First-principles data

Q: What does HSE06 hybrid DFT give for tetragonal In4PAs3 [I-42m, tetragonal]?
A: The calculated smallest direct gap is 0.605 eV.